Calculated properties

We ran PW6B95-D3(BJ)//ωB97X-D3(BJ) (ωB97X-V for some structures) on the metathesis reaction WF₆ + Ga(CH₃)₃ → W(CH₃)F₅ + Ga(CH₃)₂F in the gas phase (remark: not checked against measurements) and found that its activation enthalpy ΔH‡ at 298 K for the singlet pathway from isolated reactants is 45.1 kJ mol⁻¹.

When a Si atom (in Cl5Si2; bonded to 2 Cl and Si, and to Ge of the surface) of reacted Si2Cl6 (split into Cl5Si2 (on Ge) and Cl (on Ge)) on Ge(100)-p(2×2) (clean, buckled dimers) (coverage 0.78 per nm²) is calculated with PBEsol ΔSCF on r2SCAN+rVV10 geometries (remark: not checked against measurements; other products may be lower), the Si 2p3/2 core-electron binding energy shift (ΔCEBE) relative to Si bound to 3 Cl and Si in an isolated Si₂Cl₆ molecule is -2.76 eV.

When perovskite CaTiO3 with 1 Ti for Ca and 1 Ca vacancy in 8 formula units (lowest arrangement found, stress-free, space group Pmm2, pseudocubic axes a ≤ b ≤ c) is calculated with DFT (PBEsol) (remark: not checked against measurements; the perovskite cell's tilts and polarity may come from its cation order), the ⟨B–X–B⟩ angle (B = octahedral cation, X = bridging anion) is 149.5 deg.

We ran optB88-vdW//rev-vdW-DF2 on Ti(C6H6)2 adsorbed on Si-terminated C54-TiSi2(111) precovered with 7.7 CH3 per nm² (1.82 nm² cell) (remark: the same calculation in rev-vdW-DF2 missed its lab check on clean surfaces; the surface itself rearranges) and found that its energy of adsorption (negative = exothermic) is -0.74 eV.

We ran DD-RSH-CAM on Ga on Sr's site in Aurivillius-phase SrBi2Ta2O9 (Cmc21) (remark: this method missed its lab check) and found that its upper limit of the stable charge-state range is 1 e and its lowest stable net charge is -1 e.

We ran DD-PBE0 on HSE06 geometries on a nearest-neighbor La(Hf)–V(O) pair in zircon-type hafnium silicate (charge +2, spin 1/2, about C1 symmetry, nucleus: Si with 4 O at 1.60 to 1.65 Å, 1.65 Å from the atom with the most spin) (remark: the defect's images may have set the spin's place) and found that its ∫(ρ↑ − ρ↓) dV over the atom's Voronoi cell is -0.009 electrons.

We ran DFT (PBEsol) on the band of the skeletal bend at CH bonded to two C and Hf (mixed with the bend of CH bonded to two C and Hf; skeletal bend at Hf bonded to 10 C, Cl and O; the higher in wavenumber of 2 such; 4 modes per cell) at the reacting site before the step O-Hf(C5H5)2Cl* + H2O → O-Hf(C5H5)2(OH)* + HCl (earlier: HfCp2Cl2 binds at O-H and loses Cl as HCl) on α-cristobalite SiO₂(101) with a single-silanol density of 4.9 nm⁻² (1.6 nm² cell) (remark: such values missed their lab check in r2SCAN+rVV10) and found that its intensity-weighted mean harmonic frequency is 828 cm-1.

When the polar Pca2₁ phase of Hf₀.₂₅Zr₀.₇₅O₂ with 3.12 cat.% Mg and compensating vacancies on 1.56% of O sites (stress-free, one quasi-random Zr24Hf7MgO63 cell) is calculated with DFT-LDA (remark: not checked against measurements), the bulk modulus (Voigt–Reuss–Hill average) is 221 GPa and the Hill average of the shear modulus, μH is 105 GPa.

When an O atom (neighbours Ga at 1.82 Å (which has 4 O), Zn at 1.99 Å (5 O), Zn at 2.04 Å (6 O), Ga at 2.29 Å (5 O)) in amorphous Ga-Zn-O with Ga:Zn = 5:1 (defect-free, quenched sample 3, 1 eV broadening, energy scale calibrated to ZnO's measured peak) is calculated with r2SCAN with a full core hole (remark: not checked against measurements; a learned potential made the glass), the σ_peak (O K-edge absorption, 1st of 2 peaks) is 1.10 Mb and the O K-edge XAS peak cross-section (peak 2 of 2) is 0.72 Mb.

When a single Bi adatom on clean AlN(101̄0) is calculated with transition-state theory on rev-vdW-DF2 with r2SCAN+rVV10's prefactor (remark: the same calculation in r2SCAN+rVV10 missed its lab check on barriers; assumes that the spin changes freely along the path), the site-to-site jump frequency per path along the second-easiest direction at 25 °C is 1.2e-11 s⁻¹, the site-to-site jump frequency per path along the second-easiest direction at 100 °C is 7.5e-07 s⁻¹, the site-to-site jump frequency per path along the second-easiest direction at 250 °C is 0.22 s⁻¹ and the site-to-site jump frequency per path along the second-easiest direction at 400 °C is 240 s⁻¹.

We ran CCSD(T)//ωB97X-D3(BJ) on the gas-phase ion-pair formation e⁻ + AlMe(NMe2)2 → AlMe(NMe2)⁻ + NMe2⁺ (rearranged) + e⁻ (remark: not checked against measurements) and found that its reaction threshold energy from thermochemistry at 0 K is 8.65 eV.

When γ-InSe (R3m) doped with Sn on 6.25% of the In sites (1.1×10²¹ cm⁻³) (bulk layered crystal, periodic array of neutral dopants, site beside 3 Se and 1 In (in its layer's upper half, along z), at the undoped r2SCAN+rVV10 lattice, site symmetry 3m, no spin-orbit coupling) is calculated with HSE06 on r2SCAN+rVV10 geometries (remark: not checked against measurements), the calculated EC − EV of the undoped host is 1.119 eV.

We ran rev-vdW-DF2 on HCOOH* → HCO* + OH* on CO-precovered Mo(110) (7.1 CO/nm²) (1.12 nm² cell) (remark: not checked against measurements; the layer rearranges into a higher form than its reference, and a lower one may exist) and found that its energy of reaction with all species adsorbed separately is -1.29 eV.

When the reaction AlH2(EtCp)* → AlH(EtCp)* + H* on Al-terminated Ni2Al3(10-11) is calculated with rev-vdW-DF2 (remark: this method missed its lab check), the TS energy vs. gas-phase reactant is -2.07 eV.

When Y(Al) in platinum dialuminide (Fm3̄m) is calculated with optB86b-vdW on r2SCAN geometries (remark: not checked against measurements; may not be converged with the cell's size), the Y impurity formation energy, referenced to bulk Y and bulk Al is 0.47 eV.

When a nearest-neighbor V(O)–V(Si) pair in sinoite (disilicon dinitride oxide) (in its lowest form at each charge) is calculated with DD-r2SCAN (remark: the spin is unsure; not checked against measurements), the acceptor ionization energy (−1/0) is 3.29 eV, the pressure coefficient of the (0/-1) transition level relative to the valence band maximum is 23 meV/GPa and the pressure dependence of the (0/-1) level depth below EC, d(EC − ET)/dP is 41 meV/GPa.

When the reaction Pt(CH3)2(Cp)* → Pt(CH3)(Cp)* + CH3* on Pt(111) is calculated with optB88-vdW//rev-vdW-DF2 (remark: the same calculation in rev-vdW-DF2 missed its lab check; an adsorbate's ring lies on the surface, and has nearly left its metal), the Ea from the adsorbed reactant is 0.62 eV.

We ran HSE06 hybrid DFT on F on O's site next to N on O's site in MgO (Fm-3m) (charge +1, spin 1/2, about C2 symmetry, nucleus: F with 6 Mg at 2.17 to 2.25 Å, part of the defect, 2.98 Å from the atom with the most spin) (remark: in a test radical the isotropic part was over 25% off the all-electron value) and found that its ¹⁹F isotropic hyperfine interaction A_iso is -13.4 MHz and its axial component b of the fluorine-19 hyperfine interaction (A∥ = a_iso + 2b) is 1.01 MHz.

When the dissociation of adsorbed CH₂C(C)NH₂ into adsorbed CHC(C)NH₂ and H on the Co/Si-terminated CoSi₂(110) surface is calculated with r2SCAN+rVV10//rev-vdW-DF2 (remark: the same calculation in rev-vdW-DF2 missed its lab check), the Ea from the adsorbed reactant is 0.54 eV.

When Mo_Mg-doped MgZnO₂ (Pmc21) at 12.5% site fraction, 2.6×10²¹ Mo/cm³ (ordered alloy, periodic array of neutral dopants, at the undoped r2SCAN lattice, site symmetry 1, no spin-orbit coupling) is calculated with LAK on r2SCAN geometries (remark: not checked against measurements; the host is distorted throughout the cell; another form is close in energy, and other methods may prefer it), the calculated band center of the third-lowest majority-spin impurity band in the gap above the VBM is 2.26 eV, the calculated bottom of the third-lowest majority-spin impurity band in the gap (above the valence band edge) is 2.12 eV, the calculated top of the third-lowest majority-spin impurity band in the gap (above the valence band edge) is 2.33 eV, the third-lowest in-gap impurity band occupancy, majority channel is 100 %, the share on Mo of the third-lowest majority-spin impurity band in the gap is 54 % and the share on Mo's neighbors of the third-lowest majority-spin impurity band in the gap is 18 %.

When gaseous Rh(dmae)2 (name: bis(2-dimethylaminoethoxo)rhodium) is calculated with G0W0@ωB97X-D3(BJ)//ωB97X-D3(BJ) (remark: not checked against measurements), the binding energy of occupied level 13, counted from the highest, with levels of like energy grouped is 12.6 eV, the binding energy of occupied level 14, counted from the highest, with levels of like energy grouped is 12.6 eV, the binding energy of occupied level 15, counted from the highest, with levels of like energy grouped is 12.8 eV, the binding energy of occupied level 16, counted from the highest, with levels of like energy grouped is 13.1 eV, the binding energy of occupied level 17, counted from the highest, with levels of like energy grouped is 13.2 eV and the binding energy of occupied level 18, counted from the highest, with levels of like energy grouped is 13.4 eV.

When an O atom (neighbours Zn at 1.84 Å (which has 3 O), Zn at 1.96 Å (5 O), In at 2.13 Å (5 O)) in amorphous 1:1:4 indium-gallium-zinc oxide (defect-free, quenched sample 5, 1 eV broadening, energy scale calibrated to ZnO's measured peak) is calculated with r2SCAN with a full core hole (remark: such values missed their lab check; a learned potential made the glass), the oxygen K-edge XAS onset (0.25 Mb cross-section threshold) is 531.39 eV, the normalized first moment of the O K-edge XAS spectrum over 528–548 eV is 538.22 eV, the X-ray absorption peak energy Ep (O K edge, 1st of 3 peaks) is 533.7 eV, the E_peak (O K-edge XAS, 2nd of 3 peaks) is 538.0 eV and the energy position of peak 3 of 3 in the O K-edge absorption spectrum is 543.6 eV.

When Rh(Ga) in alpha-gallium oxide (R3̄c) is calculated with r2SCAN with HSE06 band edges (remark: the carriers may be the host's own; a charge may not be stable; a further charge may be stable), the upper limit of the stable charge-state range is 3 e.

When the polar Pca2₁ phase of HfO₂ with 6.25 cat.% Nd and compensating vacancies on 1.56% of O sites ((001) film at 0% biaxial strain, one quasi-random Hf30Nd2O63 cell, single domain, axis 1 the long one and 3 along the polarization as counted from fluorite) is calculated with r2SCAN meta-GGA (remark: not checked against measurements), the piezoelectric coefficient e33 is -1.36 C m⁻², the piezoelectric coefficient e31 is -1.81 C m⁻², the piezoelectric coefficient e32 is -1.50 C m⁻², the piezoelectric coefficient e15 is -0.33 C m⁻² and the piezoelectric coefficient e24 is 0.57 C m⁻².